First-principles data

[r2SCAN+rVV10] yttrium osmium bromide Y4OsBr4 (C2/c): Vzz at the Os nucleus = 17.6 ×10²¹ V/m², EFG asymmetry parameter η at the Os site = 0.01, Os quadrupolar coupling constant CQ (absolute value) = 366 MHz, highest ν_NQR(Os) = 183 MHz
[DFT (r2SCAN)] HfTaCo2 intermetallic (Cmcm): spin-wave exchange stiffness D = 542 meV Å², exchange stiffness constant = 10 pJ/m
[r2SCAN+SOC] Cm2SeF4 (R-3m): magnetocrystalline anisotropy K = -6.95 MJ/m³, magnetic anisotropy energy (MAE) = -2.4 meV per magnetic atom
[DFT (r2SCAN)] Ca4C3S (P-1): net spin moment = 0.00 μB/atom
[r2SCAN+SOC] manganese iron silicide MnFe14Si (Cmmm): magnetocrystalline anisotropy K = 0.19 MJ/m³, magnetic anisotropy energy (MAE) = 0.015 meV per magnetic atom, μ₀H_a = 0.20 T, dimensionless magnetic hardness (κ) = 0.21, upper bound on (BH)_max = 355 kJ/m³
[DFT (r2SCAN)] Ti5Ir3 intermetallic (P63/mcm): Vzz at the Ir nucleus = 8.26 ×10²¹ V/m², EFG asymmetry parameter η at the Ir site = 0.19, Ir quadrupolar coupling constant CQ (absolute value) = 163 MHz, highest ν_NQR(Ir) = 82.0 MHz
[r2SCAN with HSE06 band edges] γ-Mg2GeO4, lithium on the magnesium site (Li(Mg)), in the growth environment that most promotes this defect (remark: further charges may be stable): formation energy ΔEf with the Fermi level at the center of the bandgap = 0.64 eV
[DFT (r2SCAN)] rubidium sodium gold phosphide RbNa2Au3P2 (R-3m): Vzz at the Au nucleus = -47.4 ×10²¹ V/m², EFG asymmetry parameter η at the Au site = 0.03, Au quadrupolar coupling constant CQ (absolute value) = 627 MHz, highest ν_NQR(Au) = 313 MHz